amorphous GaZnO_x (Ga/Zn = 5/1), Ga atom (bonded to 4 O; 2.73 Å from the defect) at an O vacancy (charge +2; the missing O was bonded to 3 Ga; nearest metals Ga at 2.6 Å, Ga at 2.7 Å, Ga at 2.8 Å, Ga at 3.0 Å and Ga at 3.4 Å)
functional: LAK on r2SCAN geometries
remark: such values missed their lab check; a learned potential made the glass
quadrupole coupling C_Q of ⁷¹Ga: -19.4 MHz

Si-O bond breaking in Si(OH)$_3$-OSi(CH$_3$)$_3$ by water attack aided by H$_3$PO$_4$ in water, as a cluster model of a silylated oxide or low-k film, 3 further explicit waters, etchant at 1 mol/L, associative path
functional: r2SCAN-D4/SMD//B3LYP-D4
remark: this method missed its lab check; in ωB97M-V/SMD it lies below a neighboring minimum, so is no barrier from that side
Gibbs energy of the third transition state relative to the separated reactants (Si-O breaks, 25 °C): 76.3 kJ/mol

the reaction SiH3CH3* → SiH2CH3* + H* on Si-terminated tetragonal MoSi2(112) precovered with 8.1 Cl per nm², 1.24 nm² cell
functional: RPBE//rev-vdW-DF2
remark: the layer has a lower arrangement that the search missed; the surface itself rearranges; the layer rearranges into a higher form than its reference, and a lower one may exist; may include a further rebuilding of the surface
energy of the transition state relative to the gas-phase reactant: 2.69 eV

In-Ga-Zn oxide (amorphous, 1:4:1 metal atomic ratio), O atom (bonded to 1 In, 1 Ga and 1 Zn; 2.83 Å from the defect) at an O vacancy holding two H (charge 0; as two H on metals; the missing O was bonded to 3 Ga and 1 Zn; nearest metals Ga at 1.7 Å, Ga at 2.0 Å, Ga at 2.4 Å, Zn at 2.7 Å and Ga at 3.5 Å)
functional: r²SCAN
remark: such values missed their lab check; a learned potential made the glass
quadrupole coupling C_Q of ¹⁷O: 5.16 MHz
field-gradient asymmetry η: 0.58

the reaction Ni(acac)2* → Ni(acac)* + acac* on Ni/Si-terminated NiSi(010) (axes b < a < c), acac: acetylacetonate
functional: r2SCAN+rVV10//rev-vdW-DF2
remark: the same calculation in rev-vdW-DF2 missed its lab check; the surface itself rearranges; the barrier may be far too high, as the path may not begin at the reactant's lowest pose
activation barrier from the adsorbed reactant: 0.52 eV
energy of the transition state relative to the gas-phase reactant: -3.61 eV

the gas-phase ligand exchange WO2Cl2 + SiH2I2 → WO2ClI + SiH2ClI
functional: PBE0-D3(BJ)//ωB97X-D3(BJ)
remark: not checked against measurements
reaction enthalpy at 298 K: -7.3 kJ/mol

PtF$_6$ + CH$_3$OH → Pt(CH$_3$O)F$_5$ + HF (gas-phase protonolysis)
functional: ωB97M-V//ωB97X-D3(BJ)
remark: this method missed its lab check on activation energies; strong spin-orbit coupling is left out
transition-state enthalpy at 298 K (relative to the separated reactants, triplet path, step 2 of 2): -62.2 kJ/mol

In-Ga-Zn oxide (amorphous, 1:3:6 metal atomic ratio), Zn atom (bonded to 4 O; 3.77 Å from the defect) at an O vacancy holding one H (charge +1; as H on metal; the missing O was bonded to 1 Ga and 3 Zn; nearest metals Zn at 1.7 Å, Zn at 2.1 Å, Ga at 2.7 Å, Zn at 2.7 Å and Ga at 3.5 Å)
functional: LAK on r2SCAN geometries
remark: such values missed their lab check; a learned potential made the glass
quadrupole coupling C_Q of ⁶⁷Zn: 24.0 MHz